First-principles data

## In3Ga2N5 (Cm), neutral In vacancy (site 3 of 3), 30-atom cell, from the pure elements
GAM results
remark: doubtful: it includes the strain energy of another functional's geometry
E_form: 4.73 eV

## Zr2PtSi2 (P4/mbm, No. 127), point defect Cu_{Pt}, 1 of 6 replaced
BEEF-vdW results
DOS near EF (about ±0.4 eV): 0.443 states/eV per atom